DFT (r2SCAN) gives the (013) surface of CaSc4O6 (Cmcm) a surface energy of 1.2 J/m². DFT (r2SCAN) gives BeGeSi29N40 (010) (P1) a surface energy of 2.7 J/m². DFT (r2SCAN) predicts that Sc3ZrRh4SbTe3 (100) (P-43m) (remark: may be polar) has a surface energy of 1.4 J/m². DFT (r2SCAN) predicts that Ag15CuGa8B8O32 (101) (C2) has a surface energy of 0.5 J/m². DFT (r2SCAN) predicts that the (010) surface of BiGaO3 (Cmc21) has a surface energy of 0.7 J/m². DFT (r2SCAN) predicts that half-Heusler LuPtSb (331) (F-43m) (remark: may be polar) has a surface energy of 1.4 J/m². DFT (r2SCAN) gives MgAu2Ga (10-12) (P6_3/mmc) a surface energy of 1.0 J/m². r2SCAN+rVV10 gives D019 MgCd3 (10-11) a surface energy of 0.8 J/m². DFT (r2SCAN) gives the (130) surface of ZrGeSi (Cmcm) a surface energy of 1.4 J/m². DFT (r2SCAN) predicts that Mg11InSe8S4 (010) (P1) has a surface energy of 0.5 J/m². DFT (r2SCAN) predicts that the (0001) surface of Zr2B3H (R-3m) has a surface energy of 1.0 J/m². r2SCAN+U+rVV10 gives Mn2Ti2F15 (20-1) (P2_1) a surface energy of 0.2 J/m². DFT (r2SCAN) gives LiNbO3-type MgSnO3 (01-12) (remark: may be polar) a surface energy of 1.9 J/m². DFT (r2SCAN) gives the (10-11) surface of Ti8Al4CN3 (P-3m1) a surface energy of 2.0 J/m². DFT (r2SCAN) gives the (112) surface of TbCu2Si2 (I4/mmm) a surface energy of 1.6 J/m². DFT (r2SCAN) gives Nb4Co3NiSn4 (210) (P-43m) (spin-unpolarized) a surface energy of 2.2 J/m². DFT (r2SCAN) gives In4Se5S (401) (C2/m) a surface energy of 0.2 J/m². DFT (r2SCAN) gives Ba5NiBi3 (10-12) (P6_3/mcm) (remark: perhaps lowered by a distortion) a surface energy of 0.4 J/m². DFT (r2SCAN) predicts that Li2As7Te12 (001) (C2/m) has a surface energy of 0.1 J/m². r2SCAN+D4 gives the (0001) surface of W4TeS7 (R3m) a surface energy of 0.2 J/m². DFT (r2SCAN) gives In3AlAs4 (001) (Amm2) a surface energy of 0.8 J/m². r2SCAN+rVV10 predicts that GdBi5Ge6Te15 (10-10) (P31m) has a surface energy of 0.5 J/m². r2SCAN+rVV10 predicts that Ba5Ir4As4Br2F4 (001) (I4/mmm) has a surface energy of 0.2 J/m². r2SCAN+rVV10 gives the (21-30) surface of NaLiTlMgSbSe4 (P63mc) a surface energy of 0.5 J/m². DFT (r2SCAN) gives TiWFe4BeSi (110) (I4_1md) (spin-unpolarized) a surface energy of 3.2 J/m². DFT (r2SCAN) gives the (010) surface of LiAl16Te8S16 (Cm) (remark: perhaps lowered by a distortion) a surface energy of 0.8 J/m². DFT (r2SCAN) predicts that Re2O7 (310) (Cmc2_1) (remark: perhaps lowered by a distortion) has a surface energy of 0.1 J/m². DFT (r2SCAN) predicts that the (001) surface of ThP2O7 (P212121) has a surface energy of 0.8 J/m². DFT (r2SCAN) gives IrPd11Au4Sn12Sb4 (11-1) (Cm) a surface energy of 0.9 J/m². DFT (r2SCAN) predicts that the (331) surface of CaTeF6 (Fm-3m) has a surface energy of 0.2 J/m². DFT (PBEsol) gives Mo3C (110) (P4/nmm) a surface energy of 2.3 J/m². r2SCAN+rVV10 predicts that the (100) surface of Rb2K2OCl2 (I4/mmm) has a surface energy of 0.3 J/m².